crystal, symmetry, method, remark, formation enthalpy [eV/atom], experiment
Ba₅Mg, P4/mmm, LDA, doubtful: it includes the strain energy of another functional's geometry, 0.05, -
Cr₂PtPdNi₂, P4/mmm, PBEsol, not the ground state; doubtful, 0.04, -
PtCuAl₆, P-6m2, LAK, doubtful: it includes the strain energy of another functional's geometry, -0.21, -
Ba₃LaAg₄, R-3m, PBEsol, -, -0.18, -
Zn₃HfRh₈, P3m1, BEEF-vdW, -, -0.17, -
Nb₂CoAl₃, R-3m, LDA, doubtful: it includes the strain energy of another functional's geometry, -0.44, -
TiReS₃Se, R3m, optB88-vdW, doubtful: it includes the strain energy of another functional's geometry, -0.85, -
PdSnF₆, R-3m, PBEsol, -, -1.66, -
Zr6C, P-31m, LDA, -, -0.22, -
Pb₂HfNbSe₆, P4/mmm, HSE06, doubtful: it includes the strain energy of another functional's geometry, -0.60, -
YLuTa₂N₄O₂, Fmm2, r2SCAN+rVV10, doubtful: it includes the strain energy of another functional's geometry, -2.19, -
LiYbCd, P-6m2, MACE-MPA-0 (machine-learned potential), -, -0.22, -
Ge₉C, I-4, HSE06, -, 0.18, -
NbRu₆Si₅, Cmmm, HSE06, -, -0.75, -
Pt2NiAgCu8, P2/m, optB88-vdW, doubtful: it includes the strain energy of another functional's geometry, -0.01, -
Li₂SnGeSe₄, Cm, r²SCAN, -, -0.79, -
Sn2BeCd3Se6, P3m1, r²SCAN, -, -0.48, -
MgAuP, P63/mmc, PBEsol, -, -0.32, -
TiPtS₃Te, P3m1, BEEF-vdW, -, -0.76, -
Sc₅Ag₄Cd, P4/mmm, r2SCAN+D3(BJ), -, -0.30, -
Bi₃In₃ZrTe₈, R-3m, MS2, doubtful: it includes the strain energy of another functional's geometry, -0.34, -
Tl₂BiO₅, C2/c, AM05, doubtful: it includes the strain energy of another functional's geometry, -0.70, -
Ni₂Al₃, I4/mmm, PBEsol, -, -0.52, "Ni2Al3 (hexagonal, P-3m1): formation enthalpy -282.4 kJ/mol (298 K)"
La₄SnTeSe₂, I4/mmm, PBEsol, -, -1.60, -